{"compound": "CuGe4Se3Te2", "space_group": "I4mm, No. 107", "system": "under 1 GPa pressure", "method": "optB88-vdW", "calculated band gap E_g [eV]": 0.0}
{"compound": "LiH3N3C3Se3Cl", "space_group": "R3m", "system": "at 8 GPa", "method": "HSE06+D3", "calculated band gap E_g [eV]": 1.4}
{"compound": "TiNiAl4", "space_group": "P-1, No. 2", "method": "DFT (PBEsol)", "calculated band gap E_g [eV]": 0.0}
{"compound": "C10H16N4O4", "space_group": "P21/c", "system": "at 3 GPa", "method": "rev-vdW-DF2", "calculated band gap E_g [eV]": 3.0}